Simulation summary

LiLa₂HO₃(011) slab (No. 71), outermost layer half a layer of LiH, subsurface O by DFT (r2SCAN) => Δz of surface Li (positive away from the slab center) 0.03 angstrom, Δz of surface H (positive away from the slab center) 0.34 angstrom